bare α-Al2O3(0001), Si atom (bonded to 3 Cl and Si; one of 2 alike) of intact adsorbed Si2Cl6, coverage 0.73 per nm² by PBEsol ΔSCF on r2SCAN+rVV10 geometries (remark: its lab check passed, but had no case like this; at best metastable, as a reacted form is lower) => Si 2p3/2 core-level binding energy (CLBE, from the surface's pre-adsorption vacuum level, aligned to one measured peak) 108.96 eV
bare Si(100) in the p(2×2) buckled-dimer reconstruction, surface Si atom (bonded to 3 Si, and to Si of the adsorbate; 0.3 Å below the adsorbate-free surface's top heavy atom) beside reacted SiBr4 (split into Br3Si (on Si) and Br (on Si)), 0.85 nm⁻² coverage by r2SCAN ΔSCF on r2SCAN+rVV10 geometries (remark: its lab check passed, but had no case like this; other products may be lower) => Si 2p3/2 core-level binding energy (CLBE, from the surface's pre-adsorption vacuum level, aligned to one measured peak) 104.52 eV, E_B(Si 2p3/2) − E_B(substrate Si 2p3/2) 0.28 eV, initial-state contribution to the substrate-referenced silicon 2p3/2 binding-energy shift 0.20 eV, ΔBE_final(Si 2p3/2) vs. substrate peak 0.08 eV
Si-terminated bare CoSi₂(111) surface (outermost trilayer Si-Co-Si), surface Si atom (bonded to 3 Co and 2 Si, and to N of the adsorbate; 0.1 Å above the adsorbate-free surface's top heavy atom; one of 3 alike) beside intact adsorbed Hf(NMe2)4, 0.91 nm⁻² coverage by RPBE ΔSCF on r2SCAN+rVV10 geometries (remark: its lab check passed, but had no case like this) => Si 2p3/2 core-level binding energy relative to E_F (calibrated against one experimental peak) 99.46 eV, E_B(Si 2p3/2) − E_B(substrate Si 2p3/2) -0.03 eV
α-cristobalite SiO2(101) with 2.4 OSiMe3 and 2.4 OH per nm² by HSE06 ΔSCF on r2SCAN+rVV10 geometries (remark: its lab check passed, but had no case like this; one of several forms of this termination) => Si 2p3/2 core ionization energy at an interior site around 7 Å deep (from the vacuum level, calibrated to one experimental peak) 107.87 eV, O 1s core ionization energy at an interior site around 7 Å deep (from the vacuum level, calibrated to one experimental peak) 537.23 eV
clean NiSi(010) slab (Miller indices referred to the Pnma cell with b shortest), surface Si atom (bonded to 4 Ni and Si, and to C of the adsorbate; 0.1 Å above the adsorbate-free surface's top heavy atom) beside intact adsorbed EtCOOH, 0.89 nm⁻² coverage by PBEsol ΔSCF on r2SCAN+rVV10 geometries (remark: its lab check passed, but had no case like this; the thin slab distorts; the surface is metastable, as it has a lower form; at best metastable, as a reacted form is lower; a bond of the surface opens) => Si 2p3/2 core-level binding energy relative to E_F (calibrated against one experimental peak) 99.37 eV, E_B(Si 2p3/2) − E_B(substrate Si 2p3/2) -0.40 eV
NH₂/NH-terminated a-Si₃N₄ (4.3 NH₂ nm⁻², 4.3 NH nm⁻²), surface Si atom (bonded to 4 N; 3.6 Å below the adsorbate-free surface's top heavy atom) beside intact adsorbed Sn(NMe2)4, 0.86 nm⁻² coverage by r2SCAN ΔSCF on r2SCAN+rVV10 geometries (remark: its lab check passed, but had no case like this; one small patch, and a learned potential made the glass; the surface is metastable, as it has a lower form; partly dissociated, with a bond stretched by over 18%; a bond of the surface opens) => Si 2p3/2 core-level binding energy (CLBE, from the surface's pre-adsorption vacuum level, aligned to one measured peak) 105.26 eV, E_B(Si 2p3/2) − E_B(substrate Si 2p3/2) 0.03 eV, initial-state contribution to the substrate-referenced silicon 2p3/2 binding-energy shift 0.09 eV, ΔBE_final(Si 2p3/2) vs. substrate peak -0.06 eV
clean Ru(0001), Si atom (bonded to 2 N and 2 C) of intact adsorbed SiMe2(NMe2)2, 0.99 nm⁻² coverage by RPBE ΔSCF on r2SCAN+rVV10 geometries (remark: its lab check passed, but had no case like this; the hole is probably overscreened in this small cell) => Si 2p3/2 core-level binding energy relative to E_F (calibrated against one experimental peak) 101.87 eV
clean Rh(111), Si atom (bonded to 2 Cl, and to 3 Rh of the surface) of intact adsorbed SiCl2, 1.01 nm⁻² coverage by RPBE ΔSCF on r2SCAN+rVV10 geometries (remark: its lab check passed, but had no case like this; at best metastable, as a reacted form is lower) => Si 2p3/2 core-level binding energy relative to E_F (calibrated against one experimental peak) 100.29 eV